Computed values

r²SCAN gives Ca2SnI6 (R-3m) (remark: doubtful: it includes the strain energy of another functional's geometry) an enthalpy of formation of -1.6 eV per atom.